DFT results

With r2SCAN-D4/SMD//B3LYP-D4, we obtain for the aqueous cleavage of the Si-O bond of Si(CH3)2(OSi(CH3)3)-OSi(CH3)3 by OH⁻ (plus 3 explicit H2O, etchant conc. 1 M, proceeding associatively) (remark: this method missed its lab check; in ωB97M-V/SMD it lies below a neighboring minimum, so is no barrier from that side) a Gibbs energy of the first transition state relative to the separated reactants (Si-O forms, 25 °C) of 81.6 kJ/mol.
With RPBE on rescaled r2SCAN geometries, we obtain for an additional Cl atom in a-Ti35Si22N43 (mean of the supercells, without zero-point correction) (remark: not checked against measurements; a most stable site has a host atom moved to another place, and a lower one may have been missed; the glass itself settled at a site, which makes this unsure; the chain of hops may not join up in DFT; for H in metallic glasses such barriers are mostly above the measured ones; a learned potential made the glass) an activation energy of diffusion of 3.45 eV.
With B3LYP-D4/C-PCM, we obtain for the second transition state in the aqueous cleavage of the Si-O bond of Si(OH)2F-OSiH3 (a cluster model of SiO2) by acetic acid (3 further explicit waters, etchant at 1 mol/L, associative path; at this point: H transfer) a Si-O distance (bond to the leaving group) of 1.819 Å and a magnitude of the imaginary frequency of 403 cm-1.
With DFT-r2SCAN, we obtain for an O vacancy with added 2 H near the interface of amorphous Al2O3 on amorphous InGaZnO4 (1.5 Å into the amorphous InGaZnO4 from interface 1) (remark: one site in one model; a nearby site is lower; a lower state of another sort isn't counted; a lower structure may be missing; the passivant doesn't stay bonded at the defect; includes a wider rearrangement of the stack; not checked against measurements) a binding energy (positive if bound) relative to 2 separate atoms of interstitial H 4.7 Å into the amorphous InGaZnO4 (Fermi level at the VBM of amorphous InGaZnO4) of -0.93 eV, a binding energy (positive if bound) relative to 2 separate atoms of interstitial H 4.7 Å into the amorphous InGaZnO4 (Fermi level at mid-gap of amorphous InGaZnO4) of -0.93 eV and a binding energy (positive if bound) relative to 2 separate atoms of interstitial H 4.7 Å into the amorphous InGaZnO4 (Fermi level at the CBM of amorphous InGaZnO4) of -0.93 eV.
Calculations on an arsenic substitutional on oxygen in beta-gallium sesquioxide (C2/m, No. 12) (at the O site with 3 Ga neighbors (average distance 1.91 Å), spin moment 0 μB in the +1 charge state and 1 μB in the 0 charge state, with the +1 charge state in a metastable structure) with DFT-HSE06 (remark: a lower electronic state was found; one charge is never the lowest (negative U); one vibration describes it poorly; such values missed their lab check) yield a Huang Rhys factor (charge +1, from the geometry of charge 0) of 35, an effective phonon energy (charge +1, along the +1/0 configuration coordinate) of 45 meV and an effective phonon energy (charge 0, along the +1/0 configuration coordinate) of 39 meV.
With r2SCAN-D4//ωB97X-D3(BJ), we obtain for gaseous AlCl3(PMe3) (name: trichloro(trimethylphosphine)aluminium) (remark: not checked against measurements; the ion is at best metastable; a dipole-bound anion wouldn't show in this basis) an adiabatic electron affinity (the anion is in loosely held pieces) of 0.12 eV.
Calculations on a two-atom system of uncharged Sc and In in free space (lowest electronic state found, classical scattering, repulsive part of the potential, vs. center-of-mass energy) with scalar-relativistic Hartree-Fock (remark: not checked against measurements) yield a momentum-transfer cross section (at 100 eV) of 4.62 Å², a momentum-transfer cross section (at 300 eV) of 2.70 Å², a momentum-transfer cross section (at 1000 eV) of 1.41 Å² and a momentum-transfer cross section (at 3000 eV) of 0.716 Å².
With DFT-PBEsol, we obtain for a 3-atom Ag cluster on bare Si(100), with buckled dimers (p(2×2)) (unreacted with the surface) (remark: the same calculation in r2SCAN+rVV10 missed its lab check; may include a change of the surface itself; the heaped form may be barely stable, or a saddle) an energy of the heaped or upright form less the flat-lying form of 1.27 eV.
With transition-state theory on optB88-vdW//r2SCAN+rVV10, we obtain for MoF6 adsorbed on a full inhibitor layer of 3-hexyne (bound by hexyne → C6H9* + ½ H2; 3.4 per nm²), less one molecule per cell, on bare W(110) (1.48 nm² cell, gas at 10 Pa) (remark: not checked against measurements; with estimated vibrations) a log10 of the equilibrium fractional coverage by the intact molecule, ignoring reactions (400 °C) of 0.0.
With r2SCAN-D4//ωB97X-D3(BJ), we obtain for MnF2⁺ formation from gas-phase MnF3 (e⁻ + MnF3 → MnF2⁺ + F + 2e⁻) (remark: not checked against measurements) a thermochemical threshold energy at 0 K of 14.28 eV.
Calculations on a 6-atom ruthenium nucleus on the clean GaN(10-10) surface (prior to any reaction with the substrate) with HSE06+D3(BJ)//r2SCAN+rVV10 (remark: the same calculation in r2SCAN+rVV10 missed its lab check; a larger cell may hold a lower, longer shape; the program warned about an electronic state; the flat form isn't level) yield an energy of the heaped or upright form less the flat-lying form of 0.56 eV.
With harmonic transition-state theory on optB88-vdW//rev-vdW-DF2, we obtain for the reaction CH3C(CH)C(CH2)CH2* → CH3C(C)C(CH2)CH2* + H* on Al-terminated RuAl(100) (remark: the same calculation in rev-vdW-DF2 missed its lab check on barriers) a log10 of the forward rate constant in s⁻¹ (200 °C) of -2.4, a log10 of the forward rate constant in s⁻¹ (300 °C) of 0.3, a log10 of the forward rate constant in s⁻¹ (400 °C) of 2.1 and a log10 of the backward rate constant in s⁻¹ (300 °C, per site at unit coverages) of 7.9.
Calculations on a 180° wall with an (010) wall plane in the polar o-phase (Pca2_1) of ZrO2 (with the tetragonal pattern reversed and the polar layers in register, which is locally Pbca, strained across the polar axis by 0% along a and -1.5% along b) with DFT-PBEsol (remark: not checked against measurements; a lower form on the path isn't counted) yield a wall energy of -33.8 mJ/m².
With LDA on r2SCAN+rVV10 geometries, we obtain for a free-standing (111) slab of monoclinic (P21/c) Hf0.5Zr0.5O2 with 5 cation layers (alternating Hf/Zr layers, coverage of 4 HF per 49 Å² surface cell on each side) (remark: not checked against measurements) a surface energy (mean of both faces, relative to the crystal and free HF at 0 K) of -1.05 J/m², an energy relative to the bulk monoclinic (P21/c) phase and free HF at 0 K of -322.2 meV per cation and an energy change from the bare film (per HF taken up, negative if favorable) of -2.012 eV.
With harmonic transition-state theory on rev-vdW-DF2, we obtain for the reaction Ru(cymene)(chd)* → Ru(cymene)* + chd* on Ru(10-15) (chd: 1,3-cyclohexadiene, cymene: p-cymene) (remark: this method missed its lab check on barriers) a log10 of the forward rate constant in s⁻¹ (200 °C) of 8.1, a log10 of the forward rate constant in s⁻¹ (300 °C) of 9.1, a log10 of the forward rate constant in s⁻¹ (400 °C) of 9.8, a log10 of the backward rate constant in s⁻¹ (300 °C, per site at unit coverages) of 2.4 and a log10 of the reaction probability per collision from the gas (300 °C) of 0.0.
Calculations on the reaction IrCp(CO)2* + O* → IrCp(CO)* + CO2* on Ir(111) with RPBE//rev-vdW-DF2 (remark: only an estimate, as no saddle converged) yield an activation barrier from the separately adsorbed reactants of 0.49 eV.
With binary-encounter-Bethe (BEB) theory on Hartree-Fock orbitals with an ωB97M-V threshold, we obtain for gaseous MoI2 (name: molybdenum diiodide) (remark: not checked against measurements; Hartree-Fock's electronic state may differ from DFT's) an electron-impact ionization rate coefficient (Maxwellian electrons, kT = 2 eV) of 9e-16 m³/s, an electron-impact ionization rate coefficient (Maxwellian electrons, kT = 3 eV) of 6.2e-15 m³/s, an electron-impact ionization rate coefficient (Maxwellian electrons, kT = 5 eV) of 3.4e-14 m³/s and an electron-impact ionization rate coefficient (Maxwellian electrons, kT = 10 eV) of 1.4e-13 m³/s.
Calculations on the gas-phase reaction AlFI2 → AlF + I2 with PBE0-D3(BJ) (remark: not checked against measurements) yield a reaction enthalpy at 298 K of 331.1 kJ/mol and a reaction entropy at 298 K and 1 bar of 127 J/(mol K).
With DFT-r2SCAN, we obtain for Ir interstitial in a-Cu50Zr50 (initial guess: largest voids, structure relaxed, mean across sites) (remark: not checked against measurements; a learned potential made the glass; some hops end in hardly any well; other atoms move most in some hops) a solution energy at the easiest hop's saddle (against bulk Ir) of -0.78 eV.
With DFT-r2SCAN, we obtain for interstitial hydrogen in amorphous indium gallium zinc oxide (In:Ga:Zn = 5:1:6) (net charge -1, bond lengths: H-Zn 1.69/1.93 Å, H-In 2.27 Å, closest H-O contact: 2.54 Å) (remark: a learned potential made the glass; this method's wavenumbers just missed their lab check) a highest harmonic wavenumber of H of 1433 cm-1 and a Bader charge of H of -0.49 e.
With LC-ωPBE-D3(BJ)/SMD//B3LYP-D4, we obtain for the aqueous cleavage of the Ge-O bond of GeCl(OH)2-OGeH3 (a cluster model of GeO2) by F⁻ (3 further explicit waters, etchant at 1 mol/L, associative path) (remark: this method missed its lab check; the change with temperature is unreliable) a log10 of the Eyring rate per bond in s⁻¹ (80 °C, 1 mol/L of etchant) of 1.4.
Calculations on the reaction SiHCl3(g) → SiHCl2* + Cl* (dissociative adsorption) at the two atoms of one dimer (bare Ge and bare Ge) on otherwise H-covered Ge(001) with a (2×1) reconstruction (lateral cell area of 2.56 nm²) with HSE06-D3(BJ)//r2SCAN+rVV10 (remark: r2SCAN+rVV10 missed its lab check on barriers) yield an activation barrier (from the adsorbed state) of 0.35 eV, a transition-state energy (relative to the separated reactants) of -0.16 eV, a reverse barrier of 1.70 eV and an overall barrier (largest rise from any state to a later one) of 0.35 eV.
Calculations on carbon in an interstitial position in elemental iron (Im-3m, No. 229) (ferromagnetic phase, C at its ground-state site, 6 Fe in its first shell) with RPBE yield a Bader charge of C of -1.08 e, a Bader volume of C of 8.1 Å³, a magnetic moment of C of 0.16 μB and a change in total magnetic moment from the perfect crystal of -0.1 μB.
Calculations on the gas-phase dissociation Al(Me-amd) → Al + Me-amd (Me-amd: N,N'-dimethylacetamidinato) with B2GP-PLYP-D3(BJ)//ωB97X-D3(BJ) (remark: not checked against measurements) yield a bond dissociation energy at 0 K of 4.45 eV.
Calculations on Zr on Al's site in ScAl7N8 (Cm) (an ordered alloy, on the 2a site with 4 N neighbours at a mean 1.91 Å) with DD-RSH-CAM (remark: this method missed its lab check on levels) yield an emission width at 300 K (hole capture at charge 0) of 0.63 eV.
Calculations on a Ga atom (neighbours O at 1.79, 1.82 and 1.86 Å; nearest metal Zn at 3.16 Å; 1.85 Å from the defect) with the most spin in its sphere at an O vacancy (charge +1; the missing O was bonded to 1 Ga and 2 Zn; nearest metals Ga at 1.9 Å, Zn at 2.2 Å, Zn at 2.3 Å, Zn at 3.3 Å and Zn at 3.4 Å) in gallium zinc oxide (amorphous, 1 Ga per 2 Zn) with HSE06 on r2SCAN geometries (remark: not checked against measurements; a learned potential made the glass; this method's Ga and In couplings were 30 to 70% too small in two measured radicals; the isotropic part lacks core polarization; this form is never the stable one in HSE06) yield an isotropic ⁶⁹Ga hyperfine coupling of 1414 MHz, a principal ⁶⁹Ga hyperfine value (smallest in size) of 1350 MHz, a principal ⁶⁹Ga hyperfine value (middle in size) of 1352 MHz and a principal ⁶⁹Ga hyperfine value (largest in size) of 1541 MHz.
Calculations on the gas-phase reaction InHMe2 → InHMe + Me with a collision-limit estimate on ωB97M-V//PBE0-D3(BJ) (remark: not checked against measurements) yield a log10 of an upper bound on the high-pressure rate constant in s⁻¹ (200 °C) of -12.0, a log10 of an upper bound on the high-pressure rate constant in s⁻¹ (300 °C) of -6.7 and a log10 of an upper bound on the high-pressure rate constant in s⁻¹ (400 °C) of -3.1.
With LAK on r2SCAN geometries, we obtain for an O atom (bonded to 2 In and 2 Ga; 3.03 Å from the defect) at an O vacancy holding one H (charge -1; as H on metal; the missing O was bonded to 2 In and 1 Ga; nearest metals Ga at 1.7 Å, In at 2.1 Å, Zn at 2.7 Å, In at 3.4 Å and Zn at 3.5 Å) in non-crystalline In–Ga–Zn oxide with [In]:[Ga]:[Zn] = 4:2:3 (remark: such values missed their lab check; a learned potential made the glass; it may ionize in a larger cell; metals trap two of the electrons, and in HSE06 such forms are almost never as stable as charge +1; includes a lasting rearrangement of the glass) a quadrupole coupling C_Q of ¹⁷O of 4.37 MHz.
Calculations on the I2 stacking fault on (0001) in ZnO (P63mc) (under 2% compressive biaxial strain in the plane) with LDA on r2SCAN geometries (remark: not checked against measurements) yield a fault energy of 36.6 mJ/m².
With r2SCAN+rVV10, we obtain for the etch step *AlBr + *Br → AlBr2(g) (the Al is an adatom, and takes Br from the terrace) on Al(111) with 0.9 Br per nm² on its terrace (1.10 nm² cell) (remark: the open-shell product is less sure) a zero-point correction to the reaction energy (to the separated products) of -0.02 eV.
With PBE0-D3(BJ), we obtain for gaseous RuI2 (remark: spin-orbit coupling is treated only roughly) a dipole moment of 0.00 D, a HOMO energy of -7.44 eV, a calculated HOMO-LUMO gap of 3.32 eV, a zero-point energy of 3.0 kJ/mol, a standard entropy at 298 K of 327 J/(mol K) and a harmonic wavenumber of the strongest infrared band of 275 cm-1.
With rev-vdW-DF2, we obtain for S-for-Sn substitution in a freestanding 1T-phase SnS2 monolayer (remark: not checked against measurements) a formation energy when neutral (from α-S and α-Sn) of 2.75 eV, a formation energy when neutral (Sn-rich) of 3.31 eV and a formation energy when neutral (S-rich) of 1.65 eV.